Simulation summary

Task: estimate the PBE+D3(BJ) result for ZrSn2Se6 in No. 12.
Answer: electronic density of states near the Fermi level (within about 0.2 eV) 0.136 states/eV per atom

Task: estimate the PBE result for the (110) surface plane of TiAgAl2 in No. 123 (slab thickness = 4.1 Å).
Answer: electronic density of states near the Fermi level (within about 0.2 eV) 0.836 states/eV per atom

Q: What does r2SCAN+rVV10 give for LaNi2B2C in No. 139?
A: The electronic density of states near the Fermi level (within about 0.2 eV) is 0.362 states/eV per atom.

Task: estimate the PBE result for Au3Cu in Pm-3m.
Answer: electronic density of states near the Fermi level (within about 0.2 eV) 0.306 states/eV per atom and average Fermi velocity 8.143 10⁵ m/s

Q: What does PBEsol give for the (11-20) surface plane of HfMoN2 in No. 187 (slab thickness = 3.6 Å)?
A: The electronic density of states near the Fermi level (within about 0.2 eV) is 0.623 states/eV per atom.

Task: estimate the PBE+D3(BJ) result for ZrPtSe2Te2 in No. 6.
Answer: electronic density of states near the Fermi level (within about 0.2 eV) 0.154 states/eV per atom

Task: estimate the PBE+D3(BJ) result for VSn2S6 in No. 12.
Answer: electronic density of states near the Fermi level (within about 0.2 eV) 0.411 states/eV per atom, spin polarisation near the Fermi level 84.02 % and largest single-site spin moment (m_max) 1.083 Bohr magnetons

Q: What does PBE give for the (110) surface of TiPdZn2 in P4/mmm (8.5 Å film)?
A: The electronic density of states near the Fermi level (within about 0.2 eV) is 0.883 states/eV per atom.

Task: estimate the PBEsol result for the (110) surface of WGeSi in I4mm (6.9 Å film) (remark: doubtful).
Answer: electronic density of states near the Fermi level (within about 0.2 eV) 0.622 states/eV per atom

Q: What does PBEsol give for the (001) surface plane of fcc Ni (slab thickness = 7.0 Å)?
A: The electronic density of states near the Fermi level (within about 0.2 eV) is 1.861 states/eV per atom, the spin polarisation near the Fermi level is -82.17 % and the largest single-site spin moment (m_max) is 0.754 Bohr magnetons.

Task: estimate the PBE+D3(BJ) result for a two-dimensional structure of Hg2PBr in No. 160 (1 monolayer).
Answer: electronic density of states near the Fermi level (within about 0.2 eV) 0.118 states/eV per atom

Q: What does r2SCAN give for a thin film exposing the (110) face of MnCoAl2 (about 8 Å thick, with indium in place of the outermost aluminum)?
A: The electronic density of states near the Fermi level (within about 0.2 eV) is 0.596 states/eV per atom, the spin polarisation near the Fermi level is -28.63 % and the largest single-site spin moment (m_max) is 3.191 Bohr magnetons.

Q: What does LDA give for the (001) surface of Hf2TiCN2 in I4/mmm (13.7 Å film)?
A: The electronic density of states near the Fermi level (within about 0.2 eV) is 0.292 states/eV per atom.

Q: What does LDA give for the (010) surface of WIrO4 in Cmmm (6.6 Å film)?
A: The electronic density of states near the Fermi level (within about 0.2 eV) is 0.796 states/eV per atom.

Q: What does PBEsol+D3(BJ) give for a two-dimensional structure of AuGaS2 in No. 160 (4 ML)?
A: The electronic density of states near the Fermi level (within about 0.2 eV) is 0.241 states/eV per atom.

Q: What does PBE give for the (110) surface plane of L10 PdAu (slab thickness = 10.0 Å) (remark: doubtful)?
A: The electronic density of states near the Fermi level (within about 0.2 eV) is 0.855 states/eV per atom.